crystal	space group	theory	remark	E$_{mix}$ (ref. Ta$_{5}$Nb$_{4}$ and Ti$_{5}$Nb$_{4}$, both Fmmm) [meV atom⁻¹]
orthorhombic Nb$_{4}$Ti$_{3}$Ta$_{2}$	Fmmm	DFT-PBEsol	doubtful: the cell and its end members may not have kept one structure	25.10